{"formula": "TaMo₂Se₄Te₂", "sg": "P3m1, trigonal", "xc": "vdW-DF", "DOS near E_F (about ±0.2 eV) [states/eV per atom]": 0.525}
{"formula": "PtPd₂Te₃Se₃", "sg": "P3m1, trigonal", "xc": "WC", "DOS near E_F (about ±0.2 eV) [states/eV per atom]": 0.416}
{"formula": "Ru₅Pt₃", "sg": "C2/m, monoclinic", "xc": "AM05", "DOS near E_F (about ±0.2 eV) [states/eV per atom]": 1.136}
{"formula": "MgIn2SiSe6", "sg": "R-3", "xc": "PBEsol", "DOS near E_F (about ±0.2 eV) [states/eV per atom]": 0.060}
{"formula": "Pd₂CuGa", "sg": "P4/mmm, tetragonal", "case": "-0.8% (001) biaxial strain", "xc": "LDA", "DOS near E_F (about ±0.2 eV) [states/eV per atom]": 0.185, "average band velocity magnitude at E_F [10⁵ m/s]": 5.916}
{"formula": "RuPt", "sg": "P4/mmm, tetragonal", "xc": "GW (G0W0@PBEsol)", "DOS near E_F (about ±0.2 eV) [states/eV per atom]": 1.378, "average band velocity magnitude at E_F [10⁵ m/s]": 4.685}
{"formula": "MgZnSe₂", "sg": "P4/mmm, tetragonal", "xc": "LDA", "DOS near E_F (about ±0.2 eV) [states/eV per atom]": 0.307, "average band velocity magnitude at E_F [10⁵ m/s]": 3.165}
{"formula": "TaNbSn₄", "sg": "I422, tetragonal", "case": "+1.5% (110) biaxial strain", "xc": "HSE12s", "DOS near E_F (about ±0.2 eV) [states/eV per atom]": 0.490, "E_strained − E_unstrained [meV per atom]": 7.138, "average in-plane stress (tensile positive) [GPa]": 3.341}
{"formula": "Pt5Cu", "sg": "Amm2", "xc": "PBEsol", "DOS near E_F (about ±0.2 eV) [states/eV per atom]": 1.561, "E − E(Cmmm) [meV per atom]": 81.16}
{"formula": "Ti₆PdPt", "sg": "Pm3̄, cubic", "xc": "PBEsol", "DOS near E_F (about ±0.2 eV) [states/eV per atom]": 1.274}
{"formula": "Pd2In3", "sg": "P-3m1", "case": "-3% biaxial strain in the (10-10) plane", "xc": "vdW-DF3-opt2", "DOS near E_F (about ±0.2 eV) [states/eV per atom]": 0.296}
{"formula": "β′-TaRu", "case": "12 GPa", "xc": "PBEsol", "DOS near E_F (about ±0.2 eV) [states/eV per atom]": 0.959, "average band velocity magnitude at E_F [10⁵ m/s]": 5.170}
{"formula": "Y₄Ir₃Au", "sg": "P4/mmm, tetragonal", "case": "6 GPa", "xc": "r²SCAN-L", "remark": "doubtful", "DOS near E_F (about ±0.2 eV) [states/eV per atom]": 0.420}
{"formula": "Cs2Sc2Bi2S", "sg": "I4/mmm", "xc": "HSE06", "DOS near E_F (about ±0.2 eV) [states/eV per atom]": 0.209}
{"formula": "Ti₂MnIn", "sg": "P4/mmm, tetragonal", "case": "4 GPa", "xc": "MS2", "DOS near E_F (about ±0.2 eV) [states/eV per atom]": 0.363, "average band velocity magnitude at E_F [10⁵ m/s]": 2.675}
{"formula": "NbTaCo₃Ir", "sg": "R3m, rhombohedral", "xc": "HSE06", "DOS near E_F (about ±0.2 eV) [states/eV per atom]": 0.443, "spin polarization around the Fermi energy [%]": -10.73, "max. atomic spin moment m_s [μB]": 2.096}